Calculated properties

blue gold (AuIn2) by revPBE → density of states within about 0.2 eV of the Fermi level 0.354 states/eV per atom, mean Fermi velocity 11.83 10⁵ m/s
TiNbC (space group R3m, #160) by optB88-vdW → density of states within about 0.2 eV of the Fermi level 0.767 states/eV per atom, mean Fermi velocity 3.187 10⁵ m/s
Ru3Ag (space group P4/mmm, #123) by PBE → density of states within about 0.2 eV of the Fermi level 1.332 states/eV per atom, mean Fermi velocity 3.548 10⁵ m/s
TiNbC2 (space group R-3m, #166) by LDA → density of states within about 0.2 eV of the Fermi level 0.323 states/eV per atom, mean Fermi velocity 6.068 10⁵ m/s